DFT results

Ca₃Al₃N₅ (No. 2) by r2SCAN -> shear modulus of elasticity 64.6 GPa, modulus of elasticity 165 GPa, ν 0.28, crystal density 3.10 g/cm³, bulk modulus (K) 120 GPa, universal anisotropic index 1.3
NiGeSbO₆ (No. 163) by r2SCAN+U -> shear modulus of elasticity 81.8 GPa, modulus of elasticity 210 GPa, ν 0.28, crystal density 6.10 g/cm³, bulk modulus (K) 154 GPa, universal anisotropic index 0.29
Nb₄Zn (No. 69) by r2SCAN -> shear modulus of elasticity 54.8 GPa, modulus of elasticity 148 GPa, ν 0.35, crystal density 8.39 g/cm³, bulk modulus (K) 162 GPa, universal anisotropic index 0.19
Ba₂MgGa₃Sn₄ (No. 115) by r2SCAN -> shear modulus of elasticity 20.6 GPa, modulus of elasticity 53.6 GPa, ν 0.30, crystal density 5.86 g/cm³, bulk modulus (K) 44.2 GPa, universal anisotropic index 0.55
Y₂ScPt₇P₃ (No. 119) by r2SCAN -> shear modulus of elasticity 55.1 GPa, modulus of elasticity 150 GPa, ν 0.36, crystal density 12.6 g/cm³, bulk modulus (K) 178 GPa, universal anisotropic index 0.14
Ag₅Hg₄P₈Cl₅ (No. 12) by r2SCAN -> shear modulus of elasticity 21.1 GPa, modulus of elasticity 56.5 GPa, ν 0.34, crystal density 6.00 g/cm³, bulk modulus (K) 58.4 GPa, universal anisotropic index 1.2
Rh2ZnIn (P4/mmm) by r2SCAN -> shear modulus of elasticity 81.4 GPa, modulus of elasticity 212 GPa, ν 0.30, crystal density 10.7 g/cm³, bulk modulus (K) 181 GPa, universal anisotropic index 0.51
Zr3Au4Zn2 (C2/m) by r2SCAN -> shear modulus of elasticity 51.7 GPa, modulus of elasticity 138 GPa, ν 0.33, crystal density 12.4 g/cm³, bulk modulus (K) 135 GPa, universal anisotropic index 0.98
Dy₂B₄C (No. 71) by r2SCAN -> shear modulus of elasticity 134 GPa, modulus of elasticity 319 GPa, ν 0.19, crystal density 7.79 g/cm³, bulk modulus (K) 169 GPa, universal anisotropic index 0.52
Mn₄ZnSnC₂ (No. 187) by r2SCAN -> shear modulus of elasticity 68.6 GPa, modulus of elasticity 169 GPa, ν 0.23, crystal density 7.11 g/cm³, bulk modulus (K) 103 GPa, universal anisotropic index 0.19
Y3CBi (Cmmm) by r2SCAN -> shear modulus of elasticity 45.9 GPa, modulus of elasticity 113 GPa, ν 0.23, crystal density 6.66 g/cm³, bulk modulus (K) 70.5 GPa, universal anisotropic index 0.36
UNi₂P₂ (No. 139) by r2SCAN -> shear modulus of elasticity 57.7 GPa, modulus of elasticity 151 GPa, ν 0.31, crystal density 9.66 g/cm³, bulk modulus (K) 128 GPa, universal anisotropic index 1.5
La₂Ir₄PdAs₃ (No. 115) by r2SCAN -> shear modulus of elasticity 57.6 GPa, modulus of elasticity 155 GPa, ν 0.35, crystal density 12.2 g/cm³, bulk modulus (K) 168 GPa, universal anisotropic index 0.08
Ba₂Cu₂ThS₅ (No. 12) by r2SCAN -> shear modulus of elasticity 30.0 GPa, modulus of elasticity 75.6 GPa, ν 0.26, crystal density 5.49 g/cm³, bulk modulus (K) 52.1 GPa, universal anisotropic index 0.59
ordered MoSe₁.₅S₀.₅ (No. 156) by r2SCAN+rVV10 -> shear modulus of elasticity 36.2 GPa, modulus of elasticity 88.2 GPa, ν 0.22, crystal density 6.39 g/cm³, bulk modulus (K) 39.6 GPa, universal anisotropic index 4.2
MnFe₃Co₄ (No. 123) by r2SCAN -> shear modulus of elasticity 125 GPa, modulus of elasticity 312 GPa, ν 0.24, crystal density 8.27 g/cm³, bulk modulus (K) 203 GPa, universal anisotropic index 0.35